Simulation summary

| compound | case | functional | remark | result |
|---|---|---|---|---|
| V_O defect in the interface region of HfO2 on GaAs(110) | 2.0 Å into the amorphous HfO2 from interface 1, the upper (110) face of GaAs against HfO2, at a site bonded to 3 Hf | TASK | one site in one model; a metastable level in HSE06; the same calculation in HSE06 missed its lab check | -1/-2 CTL relative to the GaAs VBM 0.89 eV |
| interstitial H near the interface of Al2O3 on As-terminated GaAs(001) | 1.0 Å into the GaAs from interface 2, the lower As-terminated (001) face of GaAs against Al2O3, bonded to 1 As at charge +1, bonded to 1 As at charge -1 | TASK | one site in one model; the same calculation in HSE06 missed its lab check | +1/-1 CTL relative to the GaAs VBM 0.93 eV |